AlZnCa$_6$ (space group No. 139) / PET-OMat-S (machine-learned potential) / bulk modulus 22 GPa